DFT results

[r2SCAN meta-GGA] Ag2PbBr4 (110) (C2/m, No. 12), 4.2 Å thick: mean NN distance = 2.583 angstrom, distance between the top and bottom atomic planes of the slab = 3.597 angstrom, minimum atomic pair distance r_min = 2.516 angstrom
[HSE06 hybrid DFT] LiMgCl2Br (P21/m), (100) surface, 12.5 Å film: mean NN distance = 2.492 angstrom, distance between the top and bottom atomic planes of the slab = 12.26 angstrom, minimum atomic pair distance r_min = 2.396 angstrom
[DFT (PBEsol)] TlSbO4 (100) (Cmmm, No. 65), 10.3 Å thick: mean NN distance = 2.028 angstrom, distance between the top and bottom atomic planes of the slab = 9.665 angstrom, minimum atomic pair distance r_min = 1.927 angstrom
[r2SCAN+D3(BJ)] ordered Hf0.6Ti0.4S0.8Se1.2 (Cm, No. 8), two-dimensional crystal, 2 monolayers: mean NN distance = 2.530 angstrom, geometric thickness (center to center of the outermost atoms) = 9.305 angstrom, mean interlayer distance = 6.037 angstrom
[HSE06 hybrid DFT] Sr2CdO3 (Immm), (100) surface, 10.6 Å film: mean NN distance = 2.297 angstrom, distance between the top and bottom atomic planes of the slab = 8.993 angstrom, minimum atomic pair distance r_min = 2.165 angstrom
[HSE06 hybrid DFT] AgInSe2 (100) (Pna2_1, No. 33), 3.7 Å thick: mean NN distance = 2.508 angstrom, distance between the top and bottom atomic planes of the slab = 2.615 angstrom, minimum atomic pair distance r_min = 2.508 angstrom
[DFT (PBEsol)] U2Co2In (100) (P4/mbm, No. 127), 14.6 Å thick: mean NN distance = 2.559 angstrom, distance between the top and bottom atomic planes of the slab = 13.04 angstrom, minimum atomic pair distance r_min = 2.424 angstrom
[DFT (PBEsol)] PtAg (010) (Pmmn, No. 59), 11.8 Å thick: mean NN distance = 2.734 angstrom, distance between the top and bottom atomic planes of the slab = 9.655 angstrom, minimum atomic pair distance r_min = 2.692 angstrom